First-principles data

PBE+D3(BJ) gives GeSSe (space group P3m1, #156) a volume of 20.8 Å³ per atom.
DFT-PBE gives MoRe3S4Te4 (space group R3m, #160) (remark: doubtful: it includes the strain energy of another functional's geometry) a formation energy of -0.44 eV per atom.
DFT-PBEsol gives Ba2HfPbO6 (barium hafnium lead oxide) (space group P4/mmm, #123) an electron effective mass of 0.19 electron masses.
PET-MAD-S 1.6 (machine-learned potential) gives Ca4PBiO (space group I4mm, #107) (+1% biaxial strain in the (100) plane, other dimensions held) (remark: without LO-TO splitting) a highest zone-center phonon of 380 cm⁻¹.
DFT-PBE gives TaNbP2 (space group Imm2) an energy relative to the Pmm2 order with 25% unlike pairs of -1.002 meV/atom.
r²SCAN+rVV10 gives cubic RuO4 (at 2 GPa) a hole mass (harmonic mean over directions) of 3.221 m_e.
DFT (LDA) gives B2 WMo (remark: doubtful: it includes the strain energy of another functional's geometry) an energy relative to the Ama2 structure of -104.4 meV/atom.
PW91 predicts that CdZnSnO4 (space group Pmc21) (at 16 GPa) (remark: doubtful) has a hole mass (harmonic mean over directions) of 2.071 m_e.